When La6FeAl2 (space group P-62m) is calculated with DFT (r2SCAN), the bulk resistivity times mean free path along the axis where the product is largest is 61.6 ×10⁻¹⁶ Ω m². We ran DFT (r2SCAN) on the lanthanum cobalt nickel arsenide La2CoNi3As4 (space group P-4m2, #115) and found that its La 5d orbital occupancy per atom is 2.3, its La 4f orbital occupancy per atom is 0.2, its band center ε_4f − E_F of occupied La states is -1.91 eV, its Co 3d orbital occupancy per atom is 7.8, its band center ε_3d − E_F of occupied Co states is -2.15 eV and its Ni 3d orbital occupancy per atom is 8.9. We ran DFT (r2SCAN) on V4W4Mo3 intermetallic (space group C2/m, #12) and found that its CIELAB lightness L* is 80, its CIE a* is 1, its CIE 1976 b* coordinate is 1 and its chroma C* is 1. When the yttrium iron iridium boride Y2Fe2Ir3B4 (space group Fmmm, #69) is calculated with DFT (r2SCAN), the volume is 13.4 Å³ per atom.